Computed values

compound & symmetry & theory & formation energy [eV/atom] \\
\hline
Fe3Pb4 & C2/m & r2SCAN & 0.34 \\